DFT results

[Boltzmann equation in r2SCAN, with Ba's mass set to 24] orthorhombic BaTe₂O₆ (space group #63), temperature: 300, mass of: Ba, mass: 24.0: relative coherence contribution to the lattice thermal conductivity at 300 K (BTE, r2SCAN, one element's mass changed) = 18.09 %, relative weight of four-phonon processes in the scattering of heat-conducting phonons at 300 K after changing the mass of one atomic species (r2SCAN Boltzmann transport) = 17.8 %, Λ_50 at 300 K (phonon BTE, r2SCAN, mass of one element changed) = 6.0 nm, r2SCAN phonon thermal conductivity in the a direction at 300 K from Boltzmann transport theory with one element's mass artificially altered = 3.60 W/m·K, b-direction κ_ph at 300 K from the Peierls–Boltzmann equation at the r²SCAN level, with one element assigned a different atomic mass = 0.86 W/m·K, phonon thermal conductivity in the c direction at 300 K from the BTE with r2SCAN force constants and one element assigned a different mass = 2.69 W/m·K
[Boltzmann equation in r2SCAN+rVV10, with Zn's mass set to 112.4] chalcopyrite-type SnZnP₂, temperature: 300, mass of: Zn, mass: 112.4: relative coherence contribution to the lattice thermal conductivity at 300 K (BTE, r2SCAN, one element's mass changed) = 0.74 %, relative weight of four-phonon processes in the scattering of heat-conducting phonons at 300 K after changing the mass of one atomic species (r2SCAN Boltzmann transport) = 13.1 %, Λ_50 at 300 K (phonon BTE, r2SCAN, mass of one element changed) = 324.9 nm, r2SCAN phonon thermal conductivity in the a direction at 300 K from Boltzmann transport theory with one element's mass artificially altered = 30.79 W/m·K, b-direction κ_ph at 300 K from the Peierls–Boltzmann equation at the r²SCAN level, with one element assigned a different atomic mass = 30.79 W/m·K, phonon thermal conductivity in the c direction at 300 K from the BTE with r2SCAN force constants and one element assigned a different mass = 32.44 W/m·K
[Boltzmann equation in r2SCAN+rVV10, with Zn's mass set to 200.6] tetragonal ordered Cd₀.₇₅Zn₀.₂₅Te (space group #121), temperature: 300, mass of: Zn, mass: 200.6: relative coherence contribution to the lattice thermal conductivity at 300 K (BTE, r2SCAN, one element's mass changed) = 2.72 %, relative weight of four-phonon processes in the scattering of heat-conducting phonons at 300 K after changing the mass of one atomic species (r2SCAN Boltzmann transport) = 25.8 %, Λ_50 at 300 K (phonon BTE, r2SCAN, mass of one element changed) = 137.8 nm, r2SCAN phonon thermal conductivity in the a direction at 300 K from Boltzmann transport theory with one element's mass artificially altered = 4.06 W/m·K, b-direction κ_ph at 300 K from the Peierls–Boltzmann equation at the r²SCAN level, with one element assigned a different atomic mass = 4.06 W/m·K, phonon thermal conductivity in the c direction at 300 K from the BTE with r2SCAN force constants and one element assigned a different mass = 3.77 W/m·K
[Boltzmann equation in r2SCAN+rVV10, with Cd's mass set to 200.6] MgCd2Te3 (space group Imm2), temperature: 300, mass of: Cd, mass: 200.6: relative coherence contribution to the lattice thermal conductivity at 300 K (BTE, r2SCAN, one element's mass changed) = 1.83 %, relative weight of four-phonon processes in the scattering of heat-conducting phonons at 300 K after changing the mass of one atomic species (r2SCAN Boltzmann transport) = 22.7 %, Λ_50 at 300 K (phonon BTE, r2SCAN, mass of one element changed) = 173.6 nm, r2SCAN phonon thermal conductivity in the a direction at 300 K from Boltzmann transport theory with one element's mass artificially altered = 2.78 W/m·K, b-direction κ_ph at 300 K from the Peierls–Boltzmann equation at the r²SCAN level, with one element assigned a different atomic mass = 3.55 W/m·K, phonon thermal conductivity in the c direction at 300 K from the BTE with r2SCAN force constants and one element assigned a different mass = 3.28 W/m·K
[Boltzmann equation in r2SCAN+rVV10, with Mg's mass set to 112.4] tetragonal ordered Mg₀.₅Cd₀.₅Se (space group #115), temperature: 300, mass of: Mg, mass: 112.4: relative coherence contribution to the lattice thermal conductivity at 300 K (BTE, r2SCAN, one element's mass changed) = 0.78 %, relative weight of four-phonon processes in the scattering of heat-conducting phonons at 300 K after changing the mass of one atomic species (r2SCAN Boltzmann transport) = 27.9 %, Λ_50 at 300 K (phonon BTE, r2SCAN, mass of one element changed) = 144.0 nm, r2SCAN phonon thermal conductivity in the a direction at 300 K from Boltzmann transport theory with one element's mass artificially altered = 8.39 W/m·K, b-direction κ_ph at 300 K from the Peierls–Boltzmann equation at the r²SCAN level, with one element assigned a different atomic mass = 8.39 W/m·K, phonon thermal conductivity in the c direction at 300 K from the BTE with r2SCAN force constants and one element assigned a different mass = 8.06 W/m·K
[Boltzmann equation in r2SCAN, with Mg's mass set to 118.7] monoclinic Sn₂Mg₂As₃P (space group #5), temperature: 300, mass of: Mg, mass: 118.7: relative coherence contribution to the lattice thermal conductivity at 300 K (BTE, r2SCAN, one element's mass changed) = 0.48 %, relative weight of four-phonon processes in the scattering of heat-conducting phonons at 300 K after changing the mass of one atomic species (r2SCAN Boltzmann transport) = 10.1 %, Λ_50 at 300 K (phonon BTE, r2SCAN, mass of one element changed) = 309.9 nm, r2SCAN phonon thermal conductivity in the a direction at 300 K from Boltzmann transport theory with one element's mass artificially altered = 13.72 W/m·K, b-direction κ_ph at 300 K from the Peierls–Boltzmann equation at the r²SCAN level, with one element assigned a different atomic mass = 12.34 W/m·K, phonon thermal conductivity in the c direction at 300 K from the BTE with r2SCAN force constants and one element assigned a different mass = 12.06 W/m·K
[Boltzmann equation in r2SCAN+rVV10, with Ca's mass set to 207.2] monoclinic Ca₂P₂Se₆ (space group #14), temperature: 300, mass of: Ca, mass: 207.2: relative coherence contribution to the lattice thermal conductivity at 300 K (BTE, r2SCAN, one element's mass changed) = 14.76 %, relative weight of four-phonon processes in the scattering of heat-conducting phonons at 300 K after changing the mass of one atomic species (r2SCAN Boltzmann transport) = 16.5 %, Λ_50 at 300 K (phonon BTE, r2SCAN, mass of one element changed) = 31.5 nm, r2SCAN phonon thermal conductivity in the a direction at 300 K from Boltzmann transport theory with one element's mass artificially altered = 0.77 W/m·K, b-direction κ_ph at 300 K from the Peierls–Boltzmann equation at the r²SCAN level, with one element assigned a different atomic mass = 0.77 W/m·K, phonon thermal conductivity in the c direction at 300 K from the BTE with r2SCAN force constants and one element assigned a different mass = 0.72 W/m·K
[Boltzmann equation in r2SCAN+rVV10, with Cs's mass set to 23] orthorhombic ZrAg₂Cs₂Se₄ (space group #21), temperature: 300, mass of: Cs, mass: 23.0: relative coherence contribution to the lattice thermal conductivity at 300 K (BTE, r2SCAN, one element's mass changed) = 9.34 %, relative weight of four-phonon processes in the scattering of heat-conducting phonons at 300 K after changing the mass of one atomic species (r2SCAN Boltzmann transport) = 11.8 %, Λ_50 at 300 K (phonon BTE, r2SCAN, mass of one element changed) = 15.7 nm, r2SCAN phonon thermal conductivity in the a direction at 300 K from Boltzmann transport theory with one element's mass artificially altered = 1.13 W/m·K, b-direction κ_ph at 300 K from the Peierls–Boltzmann equation at the r²SCAN level, with one element assigned a different atomic mass = 0.58 W/m·K, phonon thermal conductivity in the c direction at 300 K from the BTE with r2SCAN force constants and one element assigned a different mass = 1.07 W/m·K